1. metathesis reaction WH3Cl2 + SiH4 → WH4Cl + SiH3Cl in the gas phase: CCSD(T)//ωB97X-D3(BJ) (remark: not checked against measurements; the saddle lies below the separated products; strong spin-orbit coupling is left out; its basis overbinds saddles with such heavy atoms, so the barrier is probably too low) enthalpy of the doublet transition state relative to the separated reactants at 298 K 68.2 kJ mol⁻¹
2. V(N(CH3)2)4 + H → V(CH3NCH2)(N(CH3)2)3 + H2 in the gas phase: PW6B95-D3(BJ)//ωB97X-D3(BJ) (remark: the same calculation in ωB97M-V missed its lab check on activation energies) enthalpy barrier at 298 K with respect to the free reactants on the triplet potential energy surface -2.9 kJ mol⁻¹